DFT results

Formula	Space group	Case	Functional	Remark	Softest optical mode frequency at q = 0 (negative if unstable) [1/cm]
Zr2InB	R-3m	-	MACE-MPA-0 (machine-learned potential)	-	67.22
CaCoCuSi2	I-4m2	-	SevenNet-0 (machine-learned potential)	-	117.3
Cd7HgSeTe7	Pmm2	-	Stillinger-Weber (force field)	-	46.41
TaMoSi	P-62m	-	PET-OMat-S (machine-learned potential)	-	82.27
SrCaTeO5	Cm	-	DFT (r2SCAN)	-	112.8
NbCr5	Cmmm	-	PET-OMat-S (machine-learned potential)	-	151.8
ZrCd2Sb	I-4m2	-	PET-OMAD-S (machine-learned potential)	-	79.15
V4Al	Fmmm	-	PET-OMat-S (machine-learned potential)	-	74.15
Ti2MoPd	P4/mmm	-	EAM (force field)	-	136.2
YTiZrIr2	I-4m2	-	hybrid DFT (HSE06)	-	81.70
Cr2CoGe	F-43m	-	SevenNet-0 (machine-learned potential)	-	35.64
Pb3Nb2ZrO9	P-3m1	-	MACE-MPA-0 (machine-learned potential)	-	-76.38
Bi2O2ClBr	-	sheet, ε_biax = +1% in plane	DFT (PBEsol)	-	61.66
Ba4PI5	Immm	-	PET-OMAD-S (machine-learned potential)	-	12.05
Ag8Ge	I4/mmm	-	GFN1-xTB (tight binding)	-	56.98
Ce2FeO4	I4/mmm	-	SevenNet-l3i5 (machine-learned potential)	doubtful: it relaxed to a cell whose proportions differ from the given one's by over 8%	-69.76